HSE06//r2SCAN+rVV10 run on clean adatom/rest-atom reconstructed Si(111)-(2×2) after uptake of 0.7 HF/nm², removal of one surface atom as SiF(g), 1.53 nm² cell (remark: not checked against measurements; a rebuilt layer, which a real surface needn't reach; an upper bound) finished: ΔE_rem (minimum over sites found, any ligands supplied by the surface) = 6.19 eV